| Crystal | System | Theory | Remark | Hafnium 4f7/2 core-electron binding energy shift (ΔCEBE) from the same level in the substrate [eV] |
|---|---|---|---|---|
| hydroxylated (-111) surface of monoclinic HfO2 with 2.3 terminal and 2.3 bridging OH groups per nm² | surface Hf atom (bonded to 6 O, and to O of the adsorbate; 1.8 Å below the adsorbate-free surface's top heavy atom) beside intact adsorbed BuPO3H2, 0.76 nm⁻² coverage | HSE06 ΔSCF on r²SCAN+rVV10 geometries | its lab check passed, but had no case like this; at best metastable, as a reacted form is lower; less sure for a transition metal in a compound | 0.13 |